First-principles data

| compound | system | theory | remark | result |
|---|---|---|---|---|
| amorphous SiO₂ surface with 4.1 fluorine atoms per square nanometer | etch step (*O)SiF3 + NF3(g) → *ONF2 + SiF4(g) (NF3 breaking the last Si-O back bond; once the site has reacted with 1 HF), at the Si that starts bonded to F at 1.56, F at 1.57, F at 1.57 and O at 1.61 Å, whose 1.61 Å bond breaks, 1.45 nm² cell | HSE06-D3(BJ)//r2SCAN+rVV10 | not checked against measurements; one patch of a glass that a learned potential made; one site of one small amorphous model; the surface is metastable, as it has a lower form | E_ads = E(surface + reactant) − E(surface) − E(reactant) -0.12 eV; ΔE (separated reactants → separated products) -0.09 eV; energy of the separated products relative to the separated reactants for the best site found -0.29 eV; relative energy of the adsorbed product state (separated reactants = 0) -0.38 eV |
| clean AlN(11-20) | reaction SiH2Cl2(g) → SiH2Cl* + Cl* (dissociative adsorption; SiH2Cl goes to the N atom and Cl to the Al atom) at two bonded surface atoms (bare Al and bare N), 1.07 nm² cell | rev-vdW-DF2//r2SCAN+rVV10 | not checked against measurements | E(pre-reaction complex) − E(surface) − E(gas-phase reactant) -2.41 eV; E_rxn of the product vs. separated reactants -2.78 eV |
| β-Si3N4(0001) with 6.0 NH2 and 6.0 NH per nm² | reaction Ga-N-H* + SiH2I2 → Ga-N-SiH2I* + HI (next cycle's ligand exchange; following N-H* + GaMe3 → N-GaMe2* + CH4 and then N-GaMe2* + NH3 → N-GaMe(NH2)* + CH4 and then N-GaMe(NH2)* + NH3 → N-Ga(NH2)2* + CH4; the grafted Ga is bonded to one N and one NH2 of the surface), 1.50 nm² cell | RPBE//r2SCAN+rVV10 | not checked against measurements | E(pre-reaction complex) − E(surface) − E(gas-phase reactant) -0.55 eV; ΔE_rxn (separated reactants → separated products) 0.24 eV; reaction energy ΔE at the best site sampled, with reactants and products at infinite separation 0.12 eV; relative energy of the adsorbed product state before desorption (separated reactants = 0) -0.58 eV; ΔE for desorption of the volatile product 0.82 eV |
| 3C-SiC(001)-2x1, H-covered except at the site | reaction C2H4(g) → C2H4* (addition to dangling bonds; one C atom bonds to each site) at the two atoms of one dimer (bare Si and bare Si), 1.52 nm² cell | r2SCAN+rVV10 | not checked against measurements; its electronic state is in doubt; one of the step's bonds has already formed | adsorption energy before reaction, E(adsorbed) − E(separated) -1.22 eV |
| clean InP(110) | reaction Ga(C2H5)3(g) → Ga(C2H5)2* + C2H5* (dissociative adsorption; Ga(C2H5)2 goes to the P atom and C2H5 to the In atom) at two bonded surface atoms (bare In and bare P), 1.47 nm² cell | r2SCAN+rVV10 | not checked against measurements | E(pre-reaction complex) − E(surface) − E(gas-phase reactant) -1.56 eV; E_rxn of the product vs. separated reactants -1.52 eV |
| bare InN(11-20) | reaction N2H4(g) → NH2* + NH2* (dissociative adsorption; NH2 goes to the N atom and NH2 to the In atom) at two bonded surface atoms (bare In and bare N), 1.40 nm² cell | r2SCAN+rVV10 | not checked against measurements | adsorption energy before reaction, E(adsorbed) − E(separated) -2.06 eV; reaction energy with the separated reactants as the zero of energy, to the product -1.69 eV |
| clean Si0.5Ge0.5(001)-2×1, strained to the lattice of Si (−2.0%) | reaction SiH3CH3(g) → SiH2CH3* + H* (dissociative adsorption; SiH2CH3 goes to the Ge atom and H to the Si atom) at the two atoms of one dimer (bare Si and bare Ge), 2.36 nm² cell | rev-vdW-DF2//r2SCAN+rVV10 | not checked against measurements; one random arrangement of the alloy | adsorption energy before reaction, E(adsorbed) − E(separated) -0.57 eV; reaction energy with the separated reactants as the zero of energy, to the product -1.59 eV |
| fluorinated monoclinic ZrO2(-111), with 18.0 F per nm² | ligand transfer F* + In(CH3)3 → CH3* + InF(CH3)2, which hands CH3 to a top Zr atom (originally bonded to 5 F and 3 O), 1.33 nm² cell | r2SCAN+rVV10 | not checked against measurements; the starting site has a lower form; the surface is metastable, as it has a lower form | E_ads of the reactant prior to reaction (more negative = stronger binding) -0.63 eV; ΔE_rxn (separated reactants → separated products) 0.99 eV; reaction energy with products still adsorbed, relative to the separated reactants -0.36 eV; desorption energy of the gaseous reaction product 1.35 eV |